1. MoO<sub>2</sub>Br<sub>2</sub>* → MoO<sub>2</sub>Br* + Br* on Mo(110) precovered with 7.1 CH<sub>3</sub>/nm², 1.12 nm² cell: optB88-vdW//rev-vdW-DF2 (remark: the same calculation in rev-vdW-DF2 missed its lab check on clean surfaces' barriers; only an estimate, as no saddle converged) E<sub>TS</sub> − E<sub>IS</sub>, with the adsorbed reactant as initial state 0.53 eV, E<sub>a</sub>,app (from the gas-phase reactant) -2.52 eV, transition-state destabilization relative to the clean surface, both energies referenced to the gas (positive = less stable) 2.60 eV
2. the reaction RuO(Cp)* → RuO* + (Cp)* on Ru(10-11): r²SCAN+rVV10//rev-vdW-DF2 (remark: the same calculation in rev-vdW-DF2 missed its lab check; DFT didn't follow the whole path) E<sub>TS</sub> − E<sub>IS</sub>, with the adsorbed reactant as initial state 0.79 eV